Computed values

DFT (PBEsol) run on Al₂Ga₂SiO₈ (C2/m, no. 12) finished: atomic volume = 10.0 A^3/atom
DFT-LDA run on bismuth phosphide (R3m, no. 160) finished: atomic volume = 24.5 A^3/atom
DFT (PBE) run on Dy₄VFe₃Sn₇ (Pmm2, no. 25) finished: atomic volume = 22.7 A^3/atom
DFT (PBEsol) run on Fe₂PdPtNi₄ (Pmm2, no. 25) finished: atomic volume = 11.9 A^3/atom